Computed values

(010)-oriented Cd1 Mg1 O6 Zn4 surface (space group Cm), 15.1-Å-thick slab | vdW-DF-cx (remark: doubtful: it includes the strain energy of another functional's geometry) | E$_{surf}$ 1.27 J m⁻²